With DFT (PBEsol), we obtain for ilmenite-type zinc metatitanate (R-3, No. 148) a cell volume per atom of 10.2 Å³ per atom.
With DFT-LDA, we obtain for hexagonal LaIrZn (11-20) (P-6m2, No. 187) (film 8.6 angstroms in thickness) (remark: doubtful: it includes the strain energy of another functional's geometry) a surface energy of 1.20 J/m2.
With r2SCAN+SOC, we obtain for orthorhombic Ag5AuSn2 (Amm2, No. 38) (remark: doubtful: it includes the strain energy of another functional's geometry) an E_f of 0.07 eV per atom.
With HSE06+D3(BJ), we obtain for Ge on the Se site in tetradymite-type Sb2SeTe2 (1 out of 7) (remark: doubtful: it includes the strain energy of another functional's geometry) an energy of substitution of 1.80 eV.